Simulation summary

gas-phase reaction CH3CH2SH + Si(O)(OSiH3)3 → CH3CHSH + Si(OH)(OSiH3)3, second reactant: a molecular model of a non-bridging oxygen, which is an Si-O radical; surface modeled: silica / CCSD(T)//ωB97X-D3(BJ) (remark: not checked against measurements) / reaction enthalpy at 298 K -122.7 kJ/mol
gas-phase reaction CH2CHCHCCCH2 → CH2CHCCCCH + H2 / optB88-vdW//PBE0-D3(BJ) (remark: not checked against measurements) / reaction enthalpy at 298 K 145.7 kJ/mol
gas-phase reaction Al(CH3CH(CH3)O)(CH3)2 + Si(OH)(OSiH3)3 → Al(CH3CH(CH3)O)(CH3)(OH) + Si(CH3)(OSiH3)3, second reactant: a molecular model of a lone silanol; surface modeled: silica / r2SCAN-D4//ωB97X-D3(BJ) (remark: not checked against measurements) / reaction enthalpy at 298 K -34.1 kJ/mol
gas-phase abstraction pathway from MoO2Br2 + SiCl3 to MoO2Br + SiBrCl3 / ωB97M-V//ωB97X-D3(BJ) (remark: this method missed its lab check on transition metals' reaction enthalpies) / reaction enthalpy at 298 K -53.4 kJ/mol / Gibbs energy of reaction at 100 °C and 1 bar -56.4 kJ/mol / Gibbs energy of reaction at 200 °C and 1 bar -57.2 kJ/mol / Gibbs energy of reaction at 300 °C and 1 bar -58.0 kJ/mol / Gibbs energy of reaction at 400 °C and 1 bar -58.8 kJ/mol